harmonic transition-state theory on rev-vdW-DF2 predicts that the bond-breaking step N2H4* → NH2NH* + H* on bromine-precovered molybdenum (110), 3.6 Br nm⁻² (1.12 nm² of surface per periodic cell) (remark: this method missed its lab check on clean surfaces' barriers) has a log10(kf/s⁻¹) at 200 °C of 8.6, a log10(kf/s⁻¹) at 300 °C of 9.4, a log10(kf/s⁻¹) at 400 °C of 9.9 and a common logarithm of the rate constant of the back reaction in s⁻¹ per site, at 300 °C and unit coverages of -0.3. harmonic transition-state theory on rev-vdW-DF2 predicts that the bond-breaking step RuOF* → RuO* + F* on iodine-precovered ruthenium (0001), 5.9 I nm⁻² (1.02 nm² of surface per periodic cell) (remark: this method missed its lab check on clean surfaces' barriers; the barrier may be too low, as DFT didn't follow the whole path) has a log10(kf/s⁻¹) at 200 °C of 3.6, a log10(kf/s⁻¹) at 300 °C of 5.0, a log10(kf/s⁻¹) at 400 °C of 6.0 and a common logarithm of the rate constant of the back reaction in s⁻¹ per site, at 300 °C and unit coverages of 2.2.